r2SCAN gives N-site vacancy at the core of an a-type threading edge dislocation in gallium mononitride (P6<sub>3</sub>mc) (Burgers vector 1/3⟨11-20⟩, line along [0001], glide plane (1-100), core structure: 5/7 ring, one defect per 10.4 Å of line) a distance from the dislocation core center to the most stable site, q = +1 of 0.7 Å and an excess Voronoi volume, in the undecorated dislocation core, of the lowest-energy site for defect charge +1 of -3.5 %.

PBEsol predicts that the Ru vacancy at the prismatic ⟨a⟩ edge dislocation in Ru (P63/mmc) (Burgers vector 1/3⟨11-20⟩, line along [0001], glide plane (1-100), one defect per 8.5 Å of line) has a lowest-energy site to core center distance of 0.6 Å.

r2SCAN gives a vacant Ge site at the Shockley partial with a 90° angle between line and Burgers vector in germanium (Fd-3m) (Burgers vector 1/6⟨112⟩, line along ⟨110⟩, glide plane (111), core structure: glide set, with the double-period reconstruction, one defect per 16.1 Å of line) a distance from the dislocation core center to the most stable site, q = -1 of 1.0 Å and an excess Voronoi volume, in the undecorated dislocation core, of the lowest-energy site for defect charge -1 of 0.6 %.

r2SCAN gives the In vacancy at the perfect screw dislocation in InP (F-43m) (Burgers vector 1/2⟨110⟩, line along ⟨110⟩, core structure: glide set, reconstructed with a double period, one defect per 16.7 Å of line) (remark: a neighbour fills the vacancy at the core or in the bulk) a distance from the dislocation core center to the most stable site, q = +1 of 3.6 Å.

r2SCAN gives Si vacancy at the C-core 30° basal Shockley partial in carborundum (P6<sub>3</sub>mc) (4H polytype, Burgers vector 1/3⟨1-100⟩, line along ⟨11-20⟩, glide plane (0001), core structure: glide set, with its core atoms paired along the line, one defect per 12.3 Å of line) (remark: a neighbour fills the vacancy at the core or in the bulk) a distance from the dislocation core center to the most stable site, q = 0 of 0.5 Å.

PBEsol gives interstitial Ir at the 60° dislocation with Burgers vector b = 1/2⟨110⟩ in iridium (Fm-3m) (Burgers vector 1/2⟨110⟩, line along ⟨110⟩, glide plane (111), one defect per 8.1 Å of line) a lowest-energy site to core center distance of 7.4 Å and an excess Voronoi volume of the lowest-energy site, evaluated in the undecorated dislocation core of 2.7 %.

r2SCAN predicts that interstitial Si at the Frank partial of interstitial type in Si (Fd-3m) (Burgers vector 1/3⟨111⟩, line along ⟨110⟩, fault plane (111), core structure: 5/7 ring, with every atom fourfold, one defect per 15.4 Å of line) has a distance from the dislocation core center to the most stable site, q = 0 of 1.7 Å and an excess Voronoi volume, in the undecorated dislocation core, of the lowest-energy site for defect charge 0 of 3.0 %.

PBEsol predicts that Mo on an interstitial site at the 90° (edge) 1/2⟨111⟩ dislocation in molybdenum (Im-3m) (Burgers vector 1/2⟨111⟩, line along ⟨112⟩, glide plane (110), one defect per 7.7 Å of line) has a lowest-energy site to core center distance of 1.7 Å and an excess Voronoi volume of the lowest-energy site, evaluated in the undecorated dislocation core of 9.6 %.